| compound | method | result |
|---|---|---|
| SiMe3(NH2), 200 °C | B3LYP-D3(BJ) | energy at the saddle point on the oxide surface 0.54 eV; reaction energy on oxide -0.88 eV |
| B(CF3)Cl2, 200 °C | PySCF (B3LYP, small basis) | energy at the saddle point on the oxide surface 0.21 eV; reaction energy on oxide -0.55 eV; base-10 logarithm of the selectivity for oxide -2.79 |
| Si(C(C(F)(F)F)(C(F)(F)F)C(F)(F)F)Cl3, 300 °C | B3LYP-D3(BJ) | energy at the saddle point on the oxide surface 1.05 eV; reaction energy on oxide -0.66 eV |
| GeH2(NMe2)2, 120 °C | PySCF (B3LYP, small basis) | energy at the saddle point on the oxide surface 0.20 eV; reaction energy on oxide -0.50 eV; base-10 logarithm of the selectivity for oxide 8.74; log10 of the fractional coverage θ on the less reactive surface -8.25 |